Computed values

crystal, symmetry, theory, result, measured
HgAs2, P-3m1, r2SCAN+rVV10 shifted to the HSE06 gap, n(0) 3.61; ε∞ 13.0; real refractive index (589 nm) 5.17; Δn(λ → ∞) 0.206; birefringence value (Δn) at λ = 589 nm 1.214; direct absorption onset at α = 1 μm⁻¹ 1.61 eV, -
C12H8B2I2, "C2/m, No. 12", r2SCAN+rVV10 shifted to the HSE06 gap, n(0) 2.06; ε∞ 4.24; real refractive index (589 nm) 2.25; Δn(λ → ∞) 0.531; birefringence value (Δn) at λ = 589 nm 0.728; direct absorption onset at α = 1 μm⁻¹ 2.48 eV, -
RbLuBeSe3, "Cmcm, No. 63", r2SCAN+rVV10 shifted to the HSE06 gap, n(0) 2.26; ε∞ 5.09; real refractive index (589 nm) 2.36; Δn(λ → ∞) 0.115; birefringence value (Δn) at λ = 589 nm 0.155; constringence 15, -
PbEuI4, "P2/m, No. 10", r2SCAN+rVV10 shifted to the HSE06 gap, n(0) 2.07; ε∞ 4.29; real refractive index (589 nm) 2.15; Δn(λ → ∞) 0.057; birefringence value (Δn) at λ = 589 nm 0.076; direct absorption onset at α = 1 μm⁻¹ 2.92 eV, -
CsCrP2Se6S, "C2, No. 5", r2SCAN+rVV10 shifted to the HSE06 gap, n(0) 2.47; ε∞ 6.09; real refractive index (589 nm) 2.72; Δn(λ → ∞) 0.203; birefringence value (Δn) at λ = 589 nm 0.318; direct absorption onset at α = 1 μm⁻¹ 2.54 eV, -
orthorhombic Pr2NiO4, "Cmce, No. 64", r2SCAN+U shifted to the HSE06 gap, n(0) 2.13; ε∞ 4.52; real refractive index (589 nm) 2.18; Δn(λ → ∞) 0.098; birefringence value (Δn) at λ = 589 nm 0.103; constringence 32, -
AgSbO3, Fd-3m, r2SCAN shifted to the HSE06 gap, n(0) 1.97; ε∞ 3.88; real refractive index (589 nm) 2.03; direct absorption onset at α = 1 μm⁻¹ 2.99 eV; calculated E_onset − Eg 0.89 eV; direct absorption onset at α = 10 μm⁻¹ 4.41 eV, -
Al2Si2O7, "C2/c, No. 15", r2SCAN shifted to the HSE06 gap, n(0) 1.61; ε∞ 2.60; real refractive index (589 nm) 1.62; Δn(λ → ∞) 0.014; birefringence value (Δn) at λ = 589 nm 0.014; constringence 88, "Al2Si2O7 (high-pressure phase): refractive index = 1.757 (at 589 nm, mean index, synthesised above about 100 kbar, possible OH content)"
Mn2F7, C2/m, r2SCAN+U shifted to the HSE06 gap, n(0) 1.71; ε∞ 2.91; real refractive index (589 nm) 1.84; Δn(λ → ∞) 0.034; birefringence value (Δn) at λ = 589 nm 0.162; direct absorption onset at α = 1 μm⁻¹ 2.16 eV, -
Cs2LiRuH6, "P-3m1, No. 164", r2SCAN shifted to the HSE06 gap, n(0) 1.77; ε∞ 3.12; real refractive index (589 nm) 1.81; Δn(λ → ∞) 0.022; birefringence value (Δn) at λ = 589 nm 0.027; direct absorption onset at α = 1 μm⁻¹ 2.60 eV, -
Cs2NbCl2F4, "C2/m, No. 12", r2SCAN+rVV10 shifted to the HSE06 gap, n(0) 1.64; ε∞ 2.68; real refractive index (589 nm) 1.68; Δn(λ → ∞) 0.109; birefringence value (Δn) at λ = 589 nm 0.167; direct absorption onset at α = 1 μm⁻¹ 2.22 eV, -
C3H5ClN4O4, "P21/c, No. 14", r2SCAN+rVV10 shifted to the HSE06 gap, n(0) 1.72; ε∞ 2.95; real refractive index (589 nm) 1.75; Δn(λ → ∞) 0.071; birefringence value (Δn) at λ = 589 nm 0.080; constringence 27, -